Q: What does r²SCAN give for an O atom (bonded to 3 Ga at 1.89 to 2.03 Å) in InGaZnO4 (amorphous, quench rate = 270 K/ps) (defect-free, quenched sample 1) (remark: such values missed their lab check; a learned potential made the glass)?
A: The quadrupole coupling C_Q of ¹⁷O is -4.26 MHz and the field-gradient asymmetry η is 0.75.